Simulation summary

crystal  case  theory  remark  mean nearest-neighbor distance of C [Å]  shortest nearest-neighbor distance of C [Å]  longest nearest-neighbor distance of C [Å]  displacement of C from the lattice site [Å]  mean nearest-neighbor distance of the replaced atom in the undoped host [Å]
GaAlAs2 (P-4m2) at a substitutional C doping level of 1.4×10²¹/cm³ (6.25% of As positions)  ordered alloy, periodic array of neutral dopants, at the undoped r2SCAN lattice, site symmetry mm2  r²SCAN  not checked against measurements  2.042  2.022  2.062  0.03  2.457